Computed values

We ran HSE06-D3//r2SCAN+rVV10 on SiH2I2 on Si0.5Ge0.5(100) whose Si–Ge dimers carry OH on Si and H on Ge, alternating sides along the row (coverage 0.82 per nm², reacted: split into SiH2I (on Ge) and I (on Si), 1 I-Si bond opened) (remark: not checked against measurements; one random arrangement of the alloy; other products may be lower) and found that its E_ads for reactive adsorption from the gas phase (negative if exothermic) is -0.99 eV.

When the aqueous cleavage of the Si-O bond of Si(CH3)(OH)2-OSiH3 (a cluster model of a low-k organosilicate) by water (helped by acetic acid) (with 3 extra explicit water molecules and 1 M etchant, via an associative route) is calculated with ωB97M-V/C-PCM//B3LYP-D4 (remark: this method missed its lab check), the overall free-energy barrier ΔG‡ (25 °C, largest climb from the reactants or any earlier minimum) is 96.8 kJ/mol and the log10 of the reaction rate per bond in 1/s from the Eyring equation at 25 °C with 1 M etchant is -4.2.

When a F substitutional on O in cubic scandium(III) oxide (total magnetic moment 1 μB for q = 0 and 0 μB for q = -1) is calculated with DD-r2SCAN + one-dimensional multiphonon theory with HSE06 coupling (remark: such values missed their lab check badly, and real capture can be far faster), the direct nonradiative multiphonon electron capture cross section at T = 300 K, initial charge state 0 is 8.5e-16 cm².

We ran HSE06 on r2SCAN geometries on a Ga atom (neighbours O at 1.82, 1.86, 1.87 and 1.91 Å; nearest metal In at 3.16 Å; 2.28 Å from the defect) at an O vacancy (charge +2; the missing O was bonded to 2 Ga and 1 Zn; nearest metals Zn at 2.0 Å, Ga at 2.3 Å, Ga at 2.6 Å, In at 3.0 Å and Ga at 3.7 Å) in a-In–Ga–Zn–O with cation ratio In:Ga:Zn = 1:4:1 (remark: such values missed their lab check; a learned potential made the glass; includes a lasting rearrangement of the glass) and found that its ⁷¹Ga C_Q is 11.6 MHz and its EFG asymmetry parameter η is 0.30.

When an O vacancy (charge 0; 1.9 Å into the amorphous SiO2 from the interface; nearest its centre are Si at 1.4 Å, Si at 1.4 Å and O at 2.4 Å) in a stack of m-HfO2(001)/a-SiO2 heterostructure is calculated with PBEsol on HSE06 geometries (remark: atoms' shifts narrowly missed their lab check; one small model of the interface), the defect-induced initial-state Si 2p core-level shift for one atom 3.7 Å from the defect center is 0.03 eV, the defect-induced initial-state Si 2p core-level shift for one atom 3.8 Å from the defect center is 0.12 eV, the defect-induced initial-state Si 2p core-level shift for one atom 3.9 Å from the defect center is 0.12 eV and the defect-induced initial-state O 1s core-level shift for one atom 4.1 Å from the defect center is 0.02 eV.

When Mo_i in amorphous MgSiO3 (charge state q = 0, lowest-energy site per supercell, averaged over supercells) is calculated with DFT-r2SCAN (remark: not checked against measurements; a learned potential made the glass), the solution energy relative to bulk Mo is 4.04 eV and the solution energy relative to a free Mo atom is -1.57 eV.

When an O atom (bonded to 3 Ga; 3.65 Å from the defect) at an O vacancy (charge 0; the missing O was bonded to 1 In and 2 Ga; nearest metals Ga at 1.6 Å, Ga at 2.1 Å, In at 2.2 Å, Ga at 3.0 Å and Ga at 3.3 Å) in a-In-Ga-O (cation ratio In:Ga = 1:5) is calculated with DFT-r2SCAN (remark: not checked against measurements; a learned potential made the glass; with the core hole its sign may differ), the initial-state O 1s core-level shift (CLS) from the mean O binding energy in the defect-free film is 0.24 eV and the O 1s binding energy shift without final-state effects, relative to the same atom in the absence of the defect is -0.06 eV.

When ligand substitution in aqueous medium ([Hf(OH)4(H2O)2] + C5H9NO4 ⇄ [Hf(C5H7NO4)(OH)2(H2O)2] + 2 H2O) (ligand, in any protonation state: L-glutamate) is calculated with LC-ωPBE-D3(BJ)/SMD//B3LYP-D4 with no outer waters (remark: not checked against measurements, and ωB97M-V/SMD's mean absolute error on binding constants is 9.3 log units), the decimal logarithm of the equilibrium constant K at 25 °C is 9.5.

We ran one-shot HSE06 on r2SCAN+rVV10 orbitals and geometries on a free-standing (010) film of 2 cation layers cut from polar orthorhombic (Pca21) ZrO2 (polar axis c, with 2 H2O taken up on each face per 27 Å² cell) (remark: not checked against measurements; the bare film is only metastable; sensitive to the arrangement of H) and found that its ionization potential change ΔI compared with the bare slab (bulk valence band top to vacuum level, both faces averaged) is -0.19 eV.

We ran DFT-HSE06 on the Ca–vacancy complex (Ca_Al–V_O) in corundum (aluminium oxide) (minimum-energy configuration at every charge state) (remark: the supercell may bias an open shell's anisotropy; not checked against measurements) and found that its hydrostatic strain-induced shift in formation energy for charge state q = 0 at ΔV/V = -1.5% is 212 meV, its hydrostatic strain-induced shift in formation energy for charge state q = 0 at ΔV/V = +1.5% is -217 meV, its strain-induced shift in formation energy under -2% in-plane biaxial strain on (001), charge state q = 0 is 529 meV, its strain-induced shift in formation energy under +2% in-plane biaxial strain on (001), charge state q = 0 is -588 meV, its ΔE_form (-1% strain, uniaxial stress ∥ [100], q = 0, most stable orientation) is 69 meV and its ΔE_form (+1% strain, uniaxial stress ∥ [100], q = 0, most stable orientation) is -122 meV.

When the surface reaction WCl5* → WCl4* + Cl* on silicon-terminated tetragonal WSi2(112) precovered with 4.8 CH3/nm² (periodic surface cell of 1.24 square nanometres) is calculated with harmonic transition-state theory on RPBE//rev-vdW-DF2 (remark: an adsorbed state may be short-lived; the surface itself rearranges; the layer rearranges into a higher form than its reference, and a lower one may exist; getting through the layer probably has a higher barrier; may be too fast, as any rise to the separated fragments isn't counted; the reactant is unbound in this method, so this means little), the log10(k1/s⁻¹), forward step, T = 200 °C is -12.9, the log10(k1/s⁻¹), forward step, T = 300 °C is -8.6 and the log10(k1/s⁻¹), forward step, T = 400 °C is -5.5.

We ran PBEsol on r2SCAN geometries on dissolved Pd in RhAl (space group Pm-3m) (rich limits set by the pure elements or spontaneous vacancies, ignoring other compounds) (remark: the same calculation in r2SCAN missed its lab check; this route is in doubt) and found that its equilibrium Ea for Rh-vacancy-assisted diffusion from the ground-state site, Rh-rich is 6.28 eV and its equilibrium activation energy Q for diffusion via Rh vacancies in the Al-rich limit, measured from its lowest-energy site is 3.36 eV.